Simulation summary

formula & symmetry & theory & remark & energy of mixing from MgZn7O8 and MgZn7S8 in the P3m1 structure [meV/atom] \\
\hline
MgZn7S6O2 & P3m1 & r²SCAN+D4 & doubtful: it includes the strain energy of another functional's geometry & 55.09 \\